Within r²SCAN, FeCo7 in P-6m2, #187 is found to have a density of states within about 0.4 eV of the Fermi energy of 0.798 states/eV per atom, a DOS spin polarization near EF of -68.28 % and a largest atomic spin magnetic moment of 2.811 μB.

Within r²SCAN, neutral V(Fe) in Ca2FeSbO6 in P2_1/c, #14 (40-atom supercell) (remark: not the ground state; doubtful) is found to have a calculated width of the largest electronic gap close to EF of 0.312 eV.

Within HSE, InAlGa3BP6 in Cm, #8 is found to have a mean bond length at the Ga site for 4-fold coordination of 2.366 Å and a mean bond length at the Al site for 4-fold coordination of 2.359 Å.

Within HSE, a Ga2SeTe2(010) slab in Cc, #9 (14.0 Å thick film) is found to have a VBM depth below vacuum of 5.59 eV.